DFT results

- gaseous MoFCl5, name: pentachlorofluoromolybdenum: ωB97M-V//ωB97X-D3(BJ) (remark: not checked against measurements) EA_vert 4.89 eV